Simulation summary

When the (100) surface of C5H8ON2F4 (C2/c) is calculated with r2SCAN+rVV10, the surface energy per unit area is 0.14 J m-2.
We ran r2SCAN+rVV10 on Os3PaB (Pm-3m, No. 221) and found that its K_0 is 294 GPa.
When Hf2TiO6 (I41/a) is calculated with hybrid DFT (HSE06), the theoretical bandgap energy is 5.01 eV.
When Ga3InSe4 (Pnma, No. 62) is calculated with hybrid DFT (HSE06), the theoretical bandgap energy is 1.90 eV.
We ran Meep, on r2SCAN on La3NiRh2P3 (P63/mmc) and found that its wire-grid extinction ratio (ER) at λ = 248 nm is 31.8 dB and its transmission of the wire grid at 248 nm is 44 %.
We ran r2SCANh on CuTa3O8 (Ibam) and found that its theoretical smallest direct gap is 2.29 eV, its bandgap calculated with spin–orbit coupling (SOC) is 2.21 eV, its ρ_calc is 9.18 g cm⁻³ and its formation energy ΔE_cp relative to the most competing phases is 23 meV per atom.
We ran DFT (r2SCAN) on Cd2Pb3O8 (P4332, No. 212) and found that its net magnetic moment μ is 0.00 μ_B/atom.
When Mo2OsTe4 (P-1, No. 2) (temperature: 600, bands: hse06, carriers: electrons, doping: 19) is calculated with strained cells' stresses (r2SCAN+rVV10), the P-wave modulus (AMSET input) is 86 GPa.
We ran DFT (r2SCAN) on Sn2InAuZn2Te8 (P-4, No. 81) and found that its V/N is 33.8 Å³/atom.
We ran DFT (r2SCAN) on a (11-20)-oriented Mo3Ga4Mn2BeMgO16 surface (P3m1, No. 156) and found that its surface energy per unit area is 1.39 J m-2.
When Mo5SrO8 (P21/c, No. 14) is calculated with DFT (r2SCAN), the V/N is 11.7 Å³/atom.
When Sb2Te3 (P63mc) (temperature: 600, bands: hse06, carriers: holes, doping: 19) is calculated with AMSET without the carriers' screening of phonons (r2SCAN's bands fitted to HSE06's, with spin-orbit coupling), the AMSET-predicted Seebeck coefficient α at n_h = 10¹⁹ cm⁻³ and T = 600 K is 128 μV K⁻¹, the AMSET power factor S²σ at optimal hole doping at 600 K is 10.4 μW/(cm K²), the p-type PF_max (AMSET, best axis, 600 K) is 17.7 μW/(cm K²), the AMSET p-type PF_best/PF_worst at 600 K and the optimal doping for the best axis is 2.3 and the ZT_max (p-type, T = 600 K, κ_ph assumed) is 0.25.
We ran DFT (r2SCAN) on a (2 1 3)-oriented GaPd2Li surface (I4/mmm, No. 139) and found that its E_vac − E_F is 3.91 eV.
We ran DFT (r2SCAN) on Sc6C2O2N (C2/m, No. 12) and found that its V/N is 13.0 Å³/atom.
When the (10-10) facet of Sc2O2S (scandium oxysulfide) (P63/mmc, No. 194) is calculated with DFT (r2SCAN), the ionization potential (IP) is 5.99 eV.
We ran r2SCAN+U on TbBiV2W2O12 (Pc) and found that its shear elastic modulus is 86 GPa and its modulus of elasticity is 215 GPa.
When Y3O2Cl (P63/mmc) is calculated with DFT (r2SCAN), the RMS Fermi velocity v_F,rms is 3.45 10⁵ m/s, the ω_p (E ∥ a) is 1.74 eV, the ħω_p,b is 1.74 eV and the unscreened plasma frequency along c is 1.28 eV.
When In2BaP2 (R-3m, No. 166) is calculated with G₀W₀@r2SCAN, the hole complexity factor (G0W0) is 1.6, the G0W0 hole effective mass along the lightest direction is 0.08 m_0, the G0W0 hole effective mass along the heaviest direction is 0.45 m_0, the assured p-type complexity factor calculated with G0W0 is 1.6 and the assured DOS mass m_d* for holes from G₀W₀ is 0.24 m_0.
We ran DFT-PBEsol on Ir2MgP2 (P3221, No. 154) (remark: without spin-orbit coupling) and found that its theoretical bandgap energy is 0.08 eV.
When Ca2LiGe6 (Amm2, No. 38) is calculated with DFT (r2SCAN), the net magnetic moment μ is 0.00 μ_B/atom.
When Cs2TiSnW2O8(AsO4)2 (Pm) is calculated with DD-r2SCANH with spin-orbit coupling, the theoretical bandgap energy is 6.37 eV.
When a (1 0 0)-oriented Ga2LaN3 surface (Cmc21, No. 36) is calculated with DFT (r2SCAN), the surface energy per unit area is 1.25 J m-2.
We ran PBEsol, for the best-conducting or the mean polarisation on Mo3O7F2 (Amm2, No. 38) (wavelength: 555, thickness: 200) and found that its E_pl of the lowest plasmon mode (best-conducting or average polarization) is 1.84 eV.
When ScMgCu2 (Fm-3m) is calculated with phonons alone in PBEsol, at 300 K, with spin-orbit coupling, the resistivity due to phonon scattering at 300 K, calculated with spin-orbit interaction is 14.14 μΩ-cm and the electron mean free path λ at 300 K (with SOC) is 6.8 nm.
When NaF3 (P-3c1, No. 165) is calculated with DFT (r2SCAN), the ρ_calc is 2.84 g cm⁻³, the formation energy ΔE_cp relative to the most competing phases is 48 meV per atom and the atomisation energy per atom is 2.38 eV atom⁻¹.
We ran G₀W₀@r2SCAN (with r2SCAN's spin-orbit coupling added) on Al2GaScO6 (Pna21, No. 33) and found that its theoretical lowest direct energy gap at the G0W0 level including spin–orbit interaction is 7.01 eV and its theoretical G0W0+SOC direct–fundamental gap difference is 0.02 eV.
We ran r2SCAN+rVV10 on CdCs2GeTe4 (C2/c, No. 15) and found that its formation energy per atom is -0.74 eV atom⁻¹.
When Cu6Sr5O14 (P-1, No. 2) is calculated with r2SCAN+U, the net magnetic moment μ is 0.00 μ_B/atom.
We ran hybrid DFT (HSE06) on SiS2F12 (R-3, No. 148) and found that its theoretical bandgap energy is 7.19 eV.
We ran full matrix elements in PBEsol, on HSE06's bands on WSe2 (tungsten diselenide) (P63/mmc, No. 194) and found that its μ_e from full e–ph matrix elements is 360 cm²/Vs.
When CaAuTiNbO6 (R3) is calculated with DFT (r2SCAN), the K_0 is 144 GPa.
We ran DFT (r2SCAN) on a (1 1 1)-oriented RuWSi surface (Pnma, No. 62) and found that its surface energy per unit area is 2.50 J m-2.